Computed values

* H interstitial near the interface of SiO2 on both c-plane faces of 4H-SiC (model no. 3), 1.7 Å into the 4H-SiC from interface 1, the Si face, (0001), of 4H-SiC against SiO2, bonded to 1 C at charge +1, bonded to 3 Si at charge -1: HSE06 (remark: one site in one model; a metastable level; this method missed its lab check; includes rebonding) vertical (+1 → 0) level relative to the valence band maximum of 4H-SiC 3.03 eV, E_relax after vertical transition (+1 → 0) 0.58 eV, vertical (0 → +1) level relative to the valence band maximum of 4H-SiC 1.69 eV, E_relax after vertical transition (0 → +1) 0.76 eV, ΔQ = (Σ mi ΔR_i²)^½ between charge states +1 and 0 2.5 amu^½ Å